DFT results

[GGA-PBEsol] trigonal Cd6S3SeTe2 (#156): K_0 = 51 GPa
[rVV10] trigonal Se4Sn3Te2 (#164): K_0 = 25 GPa
[GGA-PBEsol] rhombohedral CuGePTe (#160): K_0 = 68 GPa
[EAM (force field)] orthorhombic MoTa4W (#65): K_0 = 219 GPa
[GGA-PBEsol] trigonal K2La2SSe3 (#156): K_0 = 35 GPa
[GGA-PBEsol] trigonal C4SiTa2W (#156): K_0 = 227 GPa
[GGA-PBEsol] hexagonal C2N3Nb2W3 (#187): K_0 = 367 GPa
[PET-OMat-S (machine-learned potential)] CrCo2Ni2 (C2/m): K_0 = 172 GPa
[HISS] trigonal Br6LiRbTe (#149): K_0 = 11 GPa
[PET-MAD-S 1.6+D3(BJ) (machine-learned potential)] InGaSTe (P-3m1): K_0 = 29 GPa
[GGA-PBEsol] monoclinic Cd2Mg2S2Te3Zn (#8): K_0 = 46 GPa
[MACE-MPA-0 (machine-learned potential)] rhombohedral BaCaO8S2 (#148): K_0 = 43 GPa
[BEEF-vdW] tetragonal Sc2Te (#139): K_0 = 68 GPa
[GGA-PBEsol] orthorhombic AlBiInP (#17): K_0 = 53 GPa
[HSE] orthorhombic Al2CrFe2Re3 (#69): K_0 = 275 GPa
[GGA-PBEsol] monoclinic Ni2W3 (#12): K_0 = 291 GPa